Within r²SCAN+rVV10, the etch step (*Ge)(*GeH)2GeCl + Cl2(g) → (*Ge)(*GeH)GeCl2 + *GeHCl (Cl2 breaking the Ge-Ge chain bond) on Ge(110):H (1 H per top Ge) (cell area 1.36 nm²) (remark: a ligand bridges two atoms, which the equation doesn't show; other bonds change too) is found to have a ΔE_ZPE for forming the product from the separated reactants of 0.00 eV.
The etch step (*Br)(*OH)GaBr2 → the surface without it + GaBr3(g) (GaBr3 leaving; once the site has reacted with 3 HBr) on bare amorphous InGaZnO4 (at the Ga that starts bonded to O at 1.93, Br at 2.28, Br at 2.28 and Br at 2.39 Å, whose 1.93 Å bond breaks, 1.16 nm² cell) was studied in r²SCAN+rVV10 (remark: one patch of a glass that a learned potential made), where its ZPE correction to the reaction energy, separated products equals -0.05 eV.